Simulation summary

Within r2SCAN+rVV10, Sc,H-codoped monoclinic ZrO2 (P21/c) with Sc on 3.12% of cation sites and H on 1.56% of anion sites (fully relaxed, single Zr31ScO63H SQS) is found to have a mean Born dynamical charge of Sc of 3.93 e, a mean Born dynamical charge of Zr of 5.28 e, a mean Born dynamical charge of O of -2.65 e and a mean Born dynamical charge of H of -0.91 e.